Computed values

formula & space group & case & theory & remark & E$_{form}$ [eV per atom] \\
\hline
Au4PO4Br & C2/m & - & DFT (PBE) & doubtful: it includes the strain energy of another functional's geometry & 0.3 \\
trigonal AlGaInP$_3$ & P3m1 & - & DFT (PBE) & doubtful: it includes the strain energy of another functional's geometry & -0.4 \\
In5Ga2N7 & R3m & - & DFT-LDA & doubtful: it includes the strain energy of another functional's geometry & -0.3 \\
ScSbI6 & R3 & - & PET-MAD-S 1.6+D3(BJ) (machine-learned potential) & - & -1.2 \\
tetragonal Ge$_2$ZrHfO$_6$ & P4/mmm & - & DFT (PBE) & - & -2.1 \\
Pt$_3$SSe$_2$Te$_3$ & - & nanosheet & DFT (PBEsol) & doubtful: it includes the strain energy of another functional's geometry & -0.3 \\
BaMnPd3B & Pnma & - & DFT (PBE) & - & -0.3 \\
orthorhombic Al$_2$Ga$_2$InSb$_5$ & Imm2 & - & PBE+D3(BJ) & - & -0.1 \\